Within r2SCAN, Fe2Co2Ir3Pd [R3m] is found to have a magnetization M of 1.78 Bohr magnetons per atom.